First-principles data

| crystal | case | functional | result |
|---|---|---|---|
| gaseous CF3CH2⁺ | singlet, rearranged, cation of: 2,2,2-trifluoroethyl radical | ωB97X-D3(BJ) | C-C distance 1.487 Å; shortest C-H distance 1.104 Å; shortest C-F distance 1.241 Å |
| gaseous CHF=CH⁺ | singlet, rearranged, cation of: 2-fluorovinyl radical | ωB97X-D3(BJ) | C-C distance 1.263 Å; shortest C-H distance 1.095 Å; shortest C-F distance 1.210 Å |
| gaseous CHF=CH⁻ | singlet, anion of: 2-fluorovinyl radical | ωB97X-D3(BJ) | C-C distance 1.311 Å; shortest C-H bond length 1.089 Å; longest C-H bond length 1.104 Å; C-F bond length 1.475 Å |
| gaseous C2H3⁺ | singlet, cation of: vinyl radical | ωB97X-D3(BJ) | C-C distance 1.254 Å; shortest C-H bond length 1.085 Å; longest C-H bond length 1.101 Å |
| gaseous CH2FCH2⁺ | singlet, rearranged, cation of: 2-fluoroethyl radical | ωB97X-D3(BJ) | C-C distance 1.430 Å; shortest C-H distance 1.088 Å; shortest C-F distance 1.253 Å |